Calculated properties

Q: What does r2SCAN give for a (110)-oriented surface of Cr₃Si₄ (I4/mmm, No. 139) (spin-restricted)?
A: The surface energy σ is 1.93 J m-2.

Task: estimate the r2SCAN result for a (001)-oriented surface of Ir₂O₄Sr (P2₁/m, No. 11).
Answer: surface energy σ 1.06 J m-2

Q: What does r2SCAN give for the (101) surface of CoNiB (Fmmm)?
A: The surface energy σ is 2.65 J m-2.

Task: estimate the PBEsol result for a (110)-oriented surface of CsSbTe (P2₁/m, No. 11) (remark: perhaps lowered by a distortion).
Answer: surface energy σ 0.12 J m-2

Task: estimate the r2SCAN+rVV10 result for the (111) surface of AgMg2InSe4 (Cm).
Answer: surface energy σ 0.56 J m-2

Task: estimate the r2SCAN+D3 result for a (3-1-21)-oriented surface of Be₃F₈LiNO (R3, No. 146).
Answer: surface energy σ 0.31 J m-2

Task: estimate the r2SCAN result for a (10-12)-oriented surface of B₄TaZr (P6/mmm, No. 191).
Answer: surface energy σ 2.28 J m-2

Q: What does r2SCAN give for a (331)-oriented surface of FeSiW (F-43m, No. 216) (spin-restricted) (remark: may be polar)?
A: The surface energy σ is 3.26 J m-2.

Task: estimate the r2SCAN result for a (12-32)-oriented surface of BKO₂ (R-3c, No. 167).
Answer: surface energy σ 0.43 J m-2

Task: estimate the r2SCAN+D4 result for a (111)-oriented surface of BrH (Pnma, No. 62).
Answer: surface energy σ 0.08 J m-2

Task: estimate the r2SCAN result for the (010) surface of ZrSnO4 (Pmmm) (remark: may be polar).
Answer: surface energy σ 1.30 J m-2

Q: What does r2SCAN+U give for a (0001)-oriented surface of F₆MnNi (R-3, No. 148)?
A: The surface energy σ is 0.61 J m-2.